Computed values

## borophosphosilicate glass (BPSG) with 3 B and 2 P atoms per 14 Si atoms (Si28B6P4O75 cell), one He atom, site of lowest insertion energy in one supercell, nearest atom of the unperturbed glass 2.92 Å from its center, tightest contact He–O 2.94 Å
r2SCAN on r2SCAN+rVV10 geometries results
remark: not checked against measurements; the glass is a bond-switching model
solution energy (from the free gas, negative if bound): 0.00 eV

## molybdenum hemicarbide (Pbcn, #60), W-on-Mo substitution (W_Mo), rich limits from the elemental reference phases or the onset of spontaneous vacancy formation, neglecting secondary compound phases
r²SCAN results
remark: not checked against measurements
solution energy (Mo-rich, W from bulk W): 0.14 eV
solution energy (C-rich, W from bulk W): -0.11 eV

## rhodium aluminide (Pm-3m, #221), V_Al–B complex, B coordinated by 4 Rh and 1 Al, vacancy formation energy included, B from B2H6 releasing H2, removed Al referenced to elemental Al
r2SCAN+rVV10 on rescaled r2SCAN geometries results
remark: not checked against measurements
solution energy (without zero-point energy): 3.28 eV
solution energy (with zero-point energy from r2SCAN): 2.90 eV

## zirconium(IV) carbide (Fm-3m, #225), Ru-on-Zr substitution (Ru_Zr), rich limits from the elemental reference phases or the onset of spontaneous vacancy formation, neglecting secondary compound phases
r²SCAN results
remark: not checked against measurements
solution energy (Zr-rich, Ru from bulk Ru): 3.41 eV
solution energy (C-rich, Ru from bulk Ru): 2.26 eV